## C interstitial near the Al2O3/4H-SiC(0001) interface, C-face 4H-SiC(000-1)/Al2O3 interface 2, 5.4 Å on the 4H-SiC side, 1 C + 2 Si coordination for charge +2, 4 Si coordination for charge -2
DFT-r2SCAN results
remark: one site in one model; the same calculation in HSE06 missed its lab check
(+1/0) charge transition level above the VBM of 4H-SiC: 1.19 eV

## OH-containing amorphous SiO2 (OH/Si molar ratio 1/6, cell composition Si36O75H6), reaction Si-O + CH3OH → Si-OCH3 + H-O of one molecule with one Si-O bond, at a typical Si–O–Si linkage of 132°, breaking bond 1.64 Å, target Si bonded to 4 O, leaving O to 2 Si
transition-state theory on r2SCAN+rVV10 results
remark: not checked against measurements; the glass is a bond-switching model; may be several orders of magnitude too high; leaves out any barrier to the bond's final parting; includes a lasting rearrangement of the glass; no tunnelling or back reaction
decadic logarithm of the rate in s⁻¹, normalised per bond, with the dissolved molecules in equilibrium with 1 bar of gas at 25 °C: -22.5

## 3/4-ML F-covered GaN(0001) (ML = one F per top Ga), etch step *GaF + *N + HF(g) + H2O(g) → *GaF-F + *N-H + H2O(g), where F is shared with Ga (HF splitting its H-F bond over GaF and N, with H2O as the proton's relay), initial d(N–Ga) = 1.95, 1.97, 1.98, 1.99 Å at one N site, 1.05 nm² supercell
RPBE//r2SCAN+rVV10 results
remark: not checked against measurements; a barrierless path may exist; a higher saddle may lie on the way; a lower path may exist; other bonds change too; the barrier may be largely the molecule's release from another site; the polar slab has an unscreened field; the saddle covers only a later part of the step
E(TS) − E(adsorbed state): 2.51 eV
TS energy relative to separated reactants: 0.70 eV

## C dangling bond (backed by three Si, a C adatom over a second-layer C) with added NH2 near the interface of SiO2 on the polar faces of 4H-SiC, 0.4 Å from interface 1 on the amorphous SiO2 side, Si-face (0001) 4H-SiC/SiO2 interface
DFT-HSE06 results
remark: one site in one model; the site was built around H, so may be tight; a lower structure may be missing; the passivant also bonds to other atoms; the defect moves or rebonds away from this site; not checked against measurements
passivation reaction energy (negative if exothermic) exchanging atoms with N2 molecules and H2 molecules (Fermi level at mid-gap of 4H-SiC): -1.49 eV
passivation ΔE (exothermic negative) for reaction with NH3 giving off 1/2 H2, Fermi level at gap center of 4H-SiC: -0.38 eV

## H-terminated Si(100)-(2×1) with one H per dimer atom, reaction Si-H* + Sn(NMe2)4 → Si-Sn(NMe2)3* + HNMe2 (ligand exchange on a hydrogen-ended surface), 1.18 nm² surface cell
RPBE//r2SCAN+rVV10 results
remark: not checked against measurements
activation energy (largest minimum-to-saddle rise): 0.34 eV
ΔE‡_rev, largest rise from a minimum to a saddle: 0.66 eV

## monoclinic HfO2 [P21/c], Sn on Hf's site next to Sn on Hf's site, charge -1, spin 1/2, about C1 symmetry, nucleus: O with 2 Hf at 2.02 to 2.10 Å and 1 Sn at 2.09 Å, 2.09 Å from the atom with the most spin
DFT-HSE06 results
remark: this charge is never the stable one
isotropic part of the ¹⁷O hyperfine tensor: -66.6 MHz
anisotropic ¹⁷O hyperfine coupling constant b (A∥ = a + 2b): -9.01 MHz
¹⁷O quadrupolar coupling constant C_Q: -2.83 MHz
asymmetry parameter of the electric-field-gradient (EFG) tensor: 0.49
Voronoi spin population of the atom: 0.060 electrons
s-projected spin magnetization within the atom's PAW sphere: 0.008 electrons

## one N atom on free-standing graphene with a V_6 pore whose 6 edge carbons are each capped by one H
RPBE-D3(0) on r2SCAN+rVV10 geometries results
remark: barely checked against measurements; a lower state that displaces an atom of the sheet isn't counted
E_ads at the preferred site (vs. isolated atom, > 0 if bound): 1.76 eV
E_ads(½ N2) at the deepest site: 3.27 eV
ΔE vs a pristine-sheet adatom (deepest site): -1.11 eV

## parallel bilayer of CdI2-type ZnCl2 on GaS in AbbA CaB stacking, stacking written from the bottom layer up, anion sites capitalized, lattice mismatch fully accommodated by strain
DFT (LDA) results
remark: not checked against measurements
VB edge position relative to E_vac on the upper side: -6.318 eV
CBM energy referenced to the top-surface vacuum level: -3.880 eV

## free-standing (-111) slab of monoclinic (P21/c) ZrO2 with 6 cation layers, unpassivated, 44 Å² cell containing 1 Mg_Zr and 1 oxygen vacancy, dopants in the second cation layer from the surface
one-shot HSE06 on r2SCAN+rVV10 orbitals and geometries results
remark: the same calculation in r2SCAN+rVV10 missed its lab check; includes a move of the O vacancy to the surface
E_seg relative to the middle of the film (negative means favorable): -0.683 eV per Mg

## (101) face of α-cristobalite (SiO2) bearing 4.9 single silanols (≡Si–OH) per square nanometre, reaction O-H* + ScCp3 → O-Sc(C5H5)2* + CpH (first ligand exchange), 1.63 nm² supercell
HSE06-D3(BJ)//r2SCAN+rVV10 with a ωB97M-V cluster correction results
remark: not checked against measurements
energy of reaction ΔE_r (reactants and products both separated): -1.21 eV
energy of reaction with all products still adsorbed, relative to the isolated reactants: -1.82 eV
energy required to desorb the gaseous product: 0.61 eV

## Ti_Si associated with H near the HfO2/SiO2/Si0.75Ge0.25(001) interface, Si0.75Ge0.25 strained to Si, d = 3.2 Å into Si0.75Ge0.25, measured from interface 1 (SiO2 on the upper (001) face of Si0.75Ge0.25)
DFT-r2SCAN results
remark: one site in one model; shallow levels aren't counted; the passivant doesn't stay bonded at the defect; includes a wider rearrangement of the stack
stable charge state q at E_F = E_V (Si0.75Ge0.25): 1 e
most stable defect charge when the Fermi energy is at the bottom of the Si0.75Ge0.25 conduction band: -1 e

## outward hopping of O atoms at the stepped (211) facet of Ir, O coverage 15.1 nm⁻² (11 per cell), least strongly bound atom, lowest-energy site at depth 2.15–4.3 Å → lowest-energy subsurface site at depth ≤ 2.15 Å, others stay on the surface
r2SCAN+rVV10 + harmonic transition-state theory on rescaled rev-vdW-DF2 geometries and vibrations results
remark: not checked against measurements
log₁₀(k/s⁻¹) at 200 °C: -6.1
log₁₀(k/s⁻¹) at 300 °C: -2.7
log₁₀(k/s⁻¹) at 400 °C: -0.3

## aqueous cleavage of the Si-H bond of SiH(CH3)2-H (a cluster model of hydrogen-rich SiC or SiCO) by HF, extra explicit H2O: 3, etchant: 1 mol/L, pathway: direct, no adduct
DLPNO-CCSD(T)/CBS//B3LYP-D4 plus ωB97M-V/SMD solvation results
remark: this method missed its lab check; the change with temperature is unreliable
log10 of the pseudo-first-order Eyring rate constant per bond in s⁻¹ at 80 °C and 1 mol/L etchant: -6.4

## Y-doped InGaZnO4 (R3m, 6.25% of In sites, 7.7×10²⁰ cm⁻³), Ga/Zn layer-ordered crystal, periodic neutral dopants, pristine r2SCAN cell, no SOC
LAK on r2SCAN geometries results
remark: not checked against measurements
doping-induced valence band edge shift (aligned at the host cores): -0.001 eV
spectral weight P_Km(k) of the valence band edge state: 99 %
yttrium character of the valence band edge: 0.1 %
doping-induced conduction band edge shift (aligned at the host cores): 0.078 eV
CBM spectral weight: 97 %
Y character at the bottom of the conduction band: 0.5 %

## a bilayer of GaSe-type Ga2SSe (Se-Ga-Ga-S from the bottom) on PtSe2 in AbC AccA stacking, sites lettered from the bottom, anions in capitals, strained to a common lattice
r2SCAN+rVV10 results
remark: not checked against measurements
vertical separation between the closest atomic planes of neighboring layers: 3.209 Å
ΔV (top vacuum − bottom vacuum): -16.1 mV
interlayer shear mode frequency in the rigid-layer approximation: 14.1 cm⁻¹
out-of-plane rigid-layer mode frequency: 24.6 cm⁻¹
sheet density of electrons donated by the lower layer to the upper layer: -5.74 ×10¹² cm⁻²

## polar orthorhombic (Pca21) HfO2 with Y on 12.5% of the cation sites and Mo on 6.25% of the cation sites, stress-free, one quasi-random Hf26Y4Mo2O64 cell, single domain, axis 1 the long one and 3 along the polarization as counted from fluorite
DFT-HSE06 results
remark: not checked against measurements
33 component of the piezoelectric stress tensor e: -1.65 C/m²
31 component of the piezoelectric stress tensor e: -2.62 C/m²
32 component of the piezoelectric stress tensor e: -1.60 C/m²
15 component of the piezoelectric stress tensor e: -0.42 C/m²
24 component of the piezoelectric stress tensor e: 0.46 C/m²

## θ-alumina, complex of a Hf-on-Al substitution and a Mg-on-Al substitution, most stable geometry for each charge state
HSEsol results
remark: the supercell may bias an open shell's anisotropy; not checked against measurements
biaxial strain coefficient of the formation energy ((001) plane, tensile strain positive) in charge state -1, Fermi energy at the valence-band maximum: -391 meV/%
dE_f/dε (uniaxial stress ∥ [100], tensile ε > 0, q = -1, E_F = E_VBM): -94 meV/%

## 2×1-reconstructed clean Ge(001), neutral Ga atom on Ge's site, 1.28 nm² surface cell
RPBE//r2SCAN+rVV10 results
remark: r2SCAN+rVV10 missed its lab check
segregation energy to the 2nd atomic layer from the 9th (negative = energetically favored): 0.02 eV

## Mo impurity in the Σ27 (115)/[1-10] symmetrical tilt grain boundary of fcc Cu, one impurity atom per 1.00 nm²
DFT-PBEsol results
remark: only its sign in r2SCAN was checked against measurements
Rice-Wang ΔW_sep per solute, most favorable free-surface site on either side of the fracture (< 0 embrittling): 0.25 eV

## NH3 adsorbed on Al/Cu-terminated θ-CuAl2(101)
detailed balance with unit sticking on rev-vdW-DF2 results
remark: this method missed its lab check on binding energies
log10 of the rate constant for desorption in s⁻¹ at 200 °C: 7.3
log10 of the rate constant for desorption in s⁻¹ at 300 °C: 8.7
log10 of the rate constant for desorption in s⁻¹ at 400 °C: 9.6

## monoclinic gallium oxide, complex of a Ca-on-Ga substitution and a Hf-on-Ga substitution, charge 0, on the Ga site with 6 O at 1.94 to 2.07 Å, atom: Ca with 6 O at 2.16 to 2.35 Å, part of the defect
HSE06 ΔSCF on r2SCAN geometries results
remark: such values missed their lab check, which had only other elements
Ca 2p XPS chemical shift vs. Ca on the Ga site (q = -1): 0.50 eV

## dissociation of adsorbed N2H4 into 2 adsorbed NH2 on Rh(111) at a Cp precoverage of 1.3 nm⁻², surface cell area 1.57 nm²
rev-vdW-DF2 results
remark: this method missed its lab check on clean surfaces' barriers
forward barrier E_a,fwd, referenced to the adsorbed reactant: 0.33 eV
reverse barrier referenced to the products adsorbed separately: 1.72 eV

## 2H-MoS2 (P63/mmc) with O on 6.25% of the S sites (2.3×10²¹ cm⁻³), bulk layered crystal, periodic array of neutral dopants, at the undoped r2SCAN+rVV10 lattice, no spin-orbit coupling
TASK on r2SCAN+rVV10 geometries results
remark: the same calculation in HSE06 missed its lab check; other states lie between the host-like edges; the band edge that is followed isn't the host's outermost in this method
theoretical change in E_g with doping (host-like valence edge to host-like conduction edge): -0.001 eV

## HI* → H* + I* on mixed Al/Co-terminated CoAl(110), I-precovered at 3.3 per nm², surface cell area 0.91 nm²
harmonic transition-state theory on RPBE//rev-vdW-DF2 results
remark: any barrier to entering the layer is left out; the saddle is mainly another motion than the bond's breaking
log10 γ (reaction probability per gas-phase collision with the surface, no blocking by the layer, 300 °C): -1.9